According to r2SCAN with semicore states, an O atom (bonded to 2 In and 2 Zn at 1.92 to 2.28 Å) in amorphous In-Ga-Zn oxide (In:Ga:Zn = 2:1:3) (defect-free, quenched sample 3) (remark: such values missed their lab check; a learned potential made the glass) has a nuclear quadrupole coupling constant C_Q of ¹⁷O of 1.67 MHz.

According to r2SCAN, an O atom (bonded to 3 In and 1 Zn; 3.23 Å from the defect) at an O vacancy (charge +2; the missing O was bonded to 2 In and 1 Ga; nearest metals Ga at 2.1 Å, In at 2.3 Å, In at 3.2 Å, In at 3.2 Å and Zn at 4.0 Å) in amorphous InGaZnO4 of low density (4.75 g/cm³) (remark: such values missed their lab check; a learned potential made the glass; includes a lasting rearrangement of the glass) has a nuclear quadrupole coupling constant C_Q of ¹⁷O of 2.78 MHz and a quadrupolar asymmetry parameter η_Q of 0.47.

According to HSE06 on r2SCAN geometries, an O atom (bonded to 3 Ga; 3.94 Å from the defect) at interstitial H (charge -1; as H on metal; nearest metals Ga at 1.6 Å, Ga at 2.9 Å, In at 3.4 Å, In at 3.4 Å and Ga at 3.5 Å) in indium gallium oxide (amorphous, 1 In per 5 Ga) (remark: such values missed their lab check; a learned potential made the glass; usually not the lowest form at this charge) has a nuclear quadrupole coupling constant C_Q of ¹⁷O of 5.73 MHz.

At the r2SCAN with semicore states level, an O atom (bonded to 2 In and 2 Zn at 1.90 to 2.29 Å) in amorphous oxide with a metal composition of In:Ga:Zn = 1:1:2 (pristine structure from quench run 8) (remark: such values missed their lab check; a learned potential made the glass) shows a nuclear quadrupole coupling constant C_Q of ¹⁷O of 2.07 MHz.

According to r2SCAN, an O atom (bonded to 4 In; 2.95 Å from the defect) at interstitial H (charge -1; as H on metal; nearest metals In at 1.9 Å, In at 1.9 Å, In at 2.8 Å, Ga at 3.0 Å and Ga at 3.1 Å) in amorphous oxide with a metal composition of In:Ga:Zn = 2:3:1 (remark: such values missed their lab check; a learned potential made the glass; usually not the lowest form at this charge; includes a lasting rearrangement of the glass) has a nuclear quadrupole coupling constant C_Q of ¹⁷O of 4.23 MHz and a quadrupolar asymmetry parameter η_Q of 0.09.

According to HSE06 on r2SCAN geometries, an O atom (bonded to 2 Ga and 1 Zn; 2.96 Å from the defect) at an O vacancy holding one H (charge -1; as H on metal; the missing O was bonded to 1 Ga and 2 Zn; nearest metals Ga at 1.7 Å, Zn at 2.0 Å, Zn at 2.3 Å, Zn at 2.8 Å and Ga at 3.6 Å) in gallium zinc oxide (amorphous, 1 Ga per 1 Zn) (remark: such values missed their lab check; a learned potential made the glass; it may ionize in a larger cell; metals trap two of the electrons) has a nuclear quadrupole coupling constant C_Q of ¹⁷O of 4.88 MHz.

At the r2SCAN level, an O atom (bonded to 3 In; 1.54 Å from the defect) at an O vacancy (charge +2; the missing O was bonded to 3 In; nearest metals In at 1.8 Å, In at 2.1 Å, In at 2.5 Å, In at 3.3 Å and Ga at 3.3 Å) in indium gallium oxide (amorphous, 2 In per 1 Ga) (remark: such values missed their lab check; a learned potential made the glass; includes a lasting rearrangement of the glass) shows a nuclear quadrupole coupling constant C_Q of ¹⁷O of 5.05 MHz and a quadrupolar asymmetry parameter η_Q of 0.60.

At the r2SCAN level, an O atom (of a hydroxyl; neighbours In at 2.11 Å (which has 5 O), In at 2.28 Å (5 O), In at 2.36 Å (5 O); H at 1.009 Å; 1.01 Å from the defect) at an O vacancy holding two H (charge +2; as one H on metal and a hydroxyl; the missing O was bonded to 3 In; nearest metals In at 1.9 Å, In at 2.3 Å, In at 2.7 Å, Zn at 3.3 Å and Zn at 3.4 Å) in indium zinc oxide (amorphous, 1 In per 1 Zn) (remark: such values missed their lab check; a learned potential made the glass; includes a lasting rearrangement of the glass; the sign means little, as η is near 1) shows a nuclear quadrupole coupling constant C_Q of ¹⁷O of 4.07 MHz and a quadrupolar asymmetry parameter η_Q of 0.85.

According to r2SCAN, an O atom (bonded to 2 In and 1 Ga; 2.88 Å from the defect) at an O vacancy (charge +2; the missing O was bonded to 4 In; nearest metals In at 2.5 Å, In at 2.6 Å, In at 2.7 Å, In at 2.8 Å and Ga at 2.9 Å) in indium gallium oxide (amorphous, 3 In per 1 Ga) (remark: such values missed their lab check; a learned potential made the glass) has a nuclear quadrupole coupling constant C_Q of ¹⁷O of 6.02 MHz and a quadrupolar asymmetry parameter η_Q of 0.53.

According to LAK on r2SCAN geometries, an O atom (bonded to 1 Ga and 2 Zn; 3.79 Å from the defect) at an O vacancy holding two H (charge +2; as one H on metal and a hydroxyl; the missing O was bonded to 2 Ga and 2 Zn; nearest metals Ga at 1.7 Å, Ga at 2.3 Å, Zn at 2.4 Å, Zn at 2.5 Å and Ga at 3.5 Å) in gallium zinc oxide (amorphous, 2 Ga per 1 Zn) (remark: such values missed their lab check; a learned potential made the glass) has a nuclear quadrupole coupling constant C_Q of ¹⁷O of 3.95 MHz.

At the HSE06 on r2SCAN geometries level, an O atom (bonded to 3 In; 3.08 Å from the defect) at an O vacancy (charge 0; the missing O was bonded to 2 In and 2 Zn; nearest metals In at 1.6 Å, Zn at 1.9 Å, In at 2.2 Å, Zn at 2.7 Å and In at 3.8 Å) in indium zinc oxide (amorphous, 5 In per 1 Zn) (remark: such values missed their lab check; a learned potential made the glass; it may ionize in a larger cell) shows a nuclear quadrupole coupling constant C_Q of ¹⁷O of 5.08 MHz.

According to LAK on r2SCAN geometries, an O atom (bonded to 1 In and 2 Ga at 1.91 to 2.11 Å) in indium gallium oxide (amorphous, 1 In per 1 Ga) (pristine structure from quench run 7) (remark: such values missed their lab check; a learned potential made the glass) has a nuclear quadrupole coupling constant C_Q of ¹⁷O of 3.97 MHz.

At the LAK on r2SCAN geometries level, an O atom (bonded to 4 Zn; 3.99 Å from the defect) at interstitial H (charge +1; as a hydroxyl; nearest metals Zn at 2.3 Å, Zn at 2.3 Å, Zn at 2.4 Å, Zn at 2.6 Å and Zn at 2.9 Å) in amorphous Ga-Zn oxide (Ga:Zn = 1:5) (remark: such values missed their lab check; a learned potential made the glass) shows a nuclear quadrupole coupling constant C_Q of ¹⁷O of 1.70 MHz.

According to LAK on r2SCAN geometries, an O atom (bonded to 4 Zn at 1.90 to 2.07 Å) in gallium zinc oxide (amorphous, 1 Ga per 2 Zn) (pristine structure from quench run 6) (remark: such values missed their lab check; a learned potential made the glass) has a nuclear quadrupole coupling constant C_Q of ¹⁷O of 1.48 MHz.

According to r2SCAN, an O atom (neighbours Ga at 1.84 Å (which has 4 O), Zn at 1.90 Å (4 O), Zn at 1.91 Å (4 O); 3.25 Å from the defect) at an O vacancy (charge 0; the missing O was bonded to 2 In and 1 Ga; nearest metals In at 1.3 Å, In at 1.8 Å, Ga at 2.9 Å, Zn at 3.3 Å and Zn at 3.5 Å) in amorphous oxide with a metal composition of In:Ga:Zn = 1:3:2 (remark: such values missed their lab check; a learned potential made the glass) has a nuclear quadrupole coupling constant C_Q of ¹⁷O of 3.74 MHz and a quadrupolar asymmetry parameter η_Q of 0.60.

At the HSE06 on r2SCAN geometries level, an O atom (bonded to 2 In and 1 Zn; 2.97 Å from the defect) at an O vacancy (charge 0; the missing O was bonded to 1 In, 1 Ga and 2 Zn; nearest metals Ga at 1.5 Å, Zn at 1.7 Å, Zn at 2.1 Å, In at 2.4 Å and Zn at 3.4 Å) in amorphous In-Ga-Zn oxide (In:Ga:Zn = 4:2:3) (remark: such values missed their lab check; a learned potential made the glass) shows a nuclear quadrupole coupling constant C_Q of ¹⁷O of 5.44 MHz.

At the r2SCAN level, an O atom (bonded to 4 In; 3.58 Å from the defect) at interstitial H (charge +1; as a hydroxyl; nearest metals In at 2.5 Å, In at 2.6 Å, Zn at 2.7 Å, In at 2.8 Å and Zn at 2.9 Å) in indium zinc oxide (amorphous, 2 In per 1 Zn) (remark: such values missed their lab check; a learned potential made the glass) shows a nuclear quadrupole coupling constant C_Q of ¹⁷O of 2.27 MHz and a quadrupolar asymmetry parameter η_Q of 0.59.

At the HSE06 on r2SCAN geometries level, an O atom (bonded to 2 Ga and 1 Zn; 3.60 Å from the defect) at interstitial H (charge +1; as a hydroxyl; nearest metals Ga at 2.3 Å, In at 2.5 Å, In at 2.5 Å, Ga at 2.6 Å and Ga at 2.8 Å) in amorphous oxide with a metal composition of In:Ga:Zn = 1:4:1 (remark: such values missed their lab check; a learned potential made the glass) shows a nuclear quadrupole coupling constant C_Q of ¹⁷O of 5.66 MHz.

At the r2SCAN level, an O atom (neighbours Ga at 1.85 Å (which has 4 O), Zn at 2.00 Å (3 O), In at 2.05 Å (5 O), Zn at 2.42 Å (6 O); 2.78 Å from the defect) at an O vacancy (charge 0; the missing O was bonded to 1 In and 2 Zn; nearest metals Zn at 1.7 Å, Zn at 1.8 Å, In at 1.8 Å, In at 3.2 Å and Ga at 3.5 Å) in amorphous oxide with a metal composition of In:Ga:Zn = 3:1:2 (remark: such values missed their lab check; a learned potential made the glass) shows a nuclear quadrupole coupling constant C_Q of ¹⁷O of 4.31 MHz and a quadrupolar asymmetry parameter η_Q of 0.69.

According to r2SCAN, an O atom (bonded to 2 In and 1 Zn; to 3 In and 1 Zn without the defect; 3.63 Å from the defect) at interstitial H (charge -1; as a hydroxyl; nearest metals Zn at 2.5 Å, Zn at 2.6 Å, In at 2.7 Å, In at 2.8 Å and In at 3.1 Å) in amorphous oxide with a metal composition of In:Ga:Zn = 1:3:6 (remark: such values missed their lab check; a learned potential made the glass; metals trap two of the electrons, and in HSE06 such forms are almost never as stable as charge +1) has a nuclear quadrupole coupling constant C_Q of ¹⁷O of -3.78 MHz and a quadrupolar asymmetry parameter η_Q of 0.64.

At the LAK on r2SCAN geometries level, an O atom (bonded to 4 In at 2.13 to 2.35 Å) in amorphous oxide with a metal composition of In:Ga:Zn = 3:2:1 (pristine structure from quench run 4) (remark: such values missed their lab check; a learned potential made the glass) shows a nuclear quadrupole coupling constant C_Q of ¹⁷O of -1.55 MHz.

At the r2SCAN level, an O atom (bonded to 2 In and 1 Ga; 3.30 Å from the defect) at interstitial H (charge +1; as a hydroxyl; nearest metals Ga at 2.4 Å, In at 2.6 Å, In at 2.7 Å, In at 3.0 Å and Ga at 3.1 Å) in amorphous In-Ga oxide (In:Ga = 1:2) (remark: such values missed their lab check; a learned potential made the glass) shows a nuclear quadrupole coupling constant C_Q of ¹⁷O of 5.48 MHz and a quadrupolar asymmetry parameter η_Q of 0.22.

According to LAK on r2SCAN geometries, an O atom (bonded to 3 Ga; 2.20 Å from the defect) at an O vacancy (charge +2; the missing O was bonded to 2 Ga and 1 Zn; nearest metals Ga at 1.6 Å, Ga at 2.4 Å, Zn at 2.8 Å, Ga at 3.4 Å and Ga at 3.6 Å) in gallium zinc oxide (amorphous, 5 Ga per 1 Zn) (remark: such values missed their lab check; a learned potential made the glass) has a nuclear quadrupole coupling constant C_Q of ¹⁷O of 4.47 MHz.

At the LAK on r2SCAN geometries level, an O atom (bonded to 2 In, 1 Ga and 1 Zn; 2.97 Å from the defect) at interstitial H (charge -1; as a hydroxyl; nearest metals Ga at 2.5 Å, In at 2.7 Å, In at 3.0 Å, Ga at 3.1 Å and Zn at 3.1 Å) in amorphous In-Ga-Zn oxide (In:Ga:Zn = 1:2:1) (remark: such values missed their lab check; a learned potential made the glass; it may ionize in a larger cell; metals trap two of the electrons, and in HSE06 such forms are almost never as stable as charge +1) shows a nuclear quadrupole coupling constant C_Q of ¹⁷O of 2.35 MHz.